DFT results

MACE-MPA-0 (machine-learned potential) predicts that K3Au2Br (space group P4/mmm) has an elastic stiffness constant C44 of 9.17 GPa, a Poisson's ratio (Hill) of 0.211, a polycrystalline P-wave velocity of 2.306 km s⁻¹, a S-wave velocity of the polycrystalline material of 1.396 km s⁻¹ and a θ_D^el of 144.2 K.
DFT (LDA) gives Sn3P4 (space group P-43m) an elastic stiffness constant C44 of 43.52 GPa, a Poisson's ratio (Hill) of 0.220, a polycrystalline P-wave velocity of 4.411 km s⁻¹, a S-wave velocity of the polycrystalline material of 2.643 km s⁻¹ and a θ_D^el of 304.2 K.
PET-OMat-S (machine-learned potential) predicts that Be3CdZn2S6 (space group P3m1) has an elastic stiffness constant C44 of 30.37 GPa, a Poisson's ratio (Hill) of 0.284, a polycrystalline P-wave velocity of 5.859 km s⁻¹, a S-wave velocity of the polycrystalline material of 3.216 km s⁻¹ and a θ_D^el of 406.2 K.
DFT-PBEsol gives V4SnTe8 (space group F-43m) an elastic stiffness constant C44 of 30.36 GPa, a maximum local spin moment of 1.063 μ_B, a Poisson's ratio (Hill) of 0.279, a polycrystalline P-wave velocity of 3.690 km s⁻¹, a S-wave velocity of the polycrystalline material of 2.042 km s⁻¹ and a θ_D^el of 230.6 K.
DFT-PBEsol predicts that PbAg2Se2 (space group P-3m1) has an elastic stiffness constant C44 of 21.15 GPa, a Poisson's ratio (Hill) of 0.366, a polycrystalline P-wave velocity of 3.252 km s⁻¹, a S-wave velocity of the polycrystalline material of 1.494 km s⁻¹ and a θ_D^el of 174.7 K.
PET-MAD-S 1.6 (machine-learned potential) gives AgCd2InSe4 (space group I-42m) an elastic stiffness constant C44 of 17.33 GPa, a Poisson's ratio (Hill) of 0.377, a polycrystalline P-wave velocity of 3.395 km s⁻¹, a S-wave velocity of the polycrystalline material of 1.510 km s⁻¹ and a θ_D^el of 166.2 K.
SevenNet-l3i5 (machine-learned potential) predicts that Ru2CuAl3 (space group P4/mmm) has an elastic stiffness constant C44 of 48.07 GPa, a Poisson's ratio (Hill) of 0.343, a polycrystalline P-wave velocity of 5.546 km s⁻¹, a S-wave velocity of the polycrystalline material of 2.712 km s⁻¹ and a θ_D^el of 380.8 K.
DFT-PBEsol predicts that AgCu2PTe4 (space group I-42m) has an elastic stiffness constant C44 of 28.15 GPa, a Poisson's ratio (Hill) of 0.344, a polycrystalline P-wave velocity of 3.744 km s⁻¹, a S-wave velocity of the polycrystalline material of 1.827 km s⁻¹ and a θ_D^el of 205.6 K.
PET-OMAD-S (machine-learned potential) predicts that ZrPd2Mg (space group P63/mmc) has an elastic stiffness constant C44 of 29.42 GPa, a Poisson's ratio (Hill) of 0.358, a polycrystalline P-wave velocity of 4.769 km s⁻¹, a S-wave velocity of the polycrystalline material of 2.242 km s⁻¹ and a θ_D^el of 289.3 K.
DFT-PBEsol predicts that InNiSn (space group F-43m) has an elastic stiffness constant C44 of 40.54 GPa, a ħω_p (directional average) of 6.818 eV, a direction-averaged ρλ of 10.75 10⁻¹⁶ Ω m², a Poisson's ratio (Hill) of 0.299, a polycrystalline P-wave velocity of 4.262 km s⁻¹ and a S-wave velocity of the polycrystalline material of 2.283 km s⁻¹.
PET-OMat-S+D3(BJ) (machine-learned potential) gives SrGaAs (space group P3m1) an elastic stiffness constant C44 of 39.78 GPa, a Poisson's ratio (Hill) of 0.250, a polycrystalline P-wave velocity of 3.901 km s⁻¹, a S-wave velocity of the polycrystalline material of 2.252 km s⁻¹ and a θ_D^el of 253.4 K.
PET-OMAD-S (machine-learned potential) predicts that ScMoSnN (space group P-3m1) has an elastic stiffness constant C44 of 77.33 GPa, a Poisson's ratio (Hill) of 0.301, a polycrystalline P-wave velocity of 5.359 km s⁻¹, a S-wave velocity of the polycrystalline material of 2.861 km s⁻¹ and a θ_D^el of 382.7 K.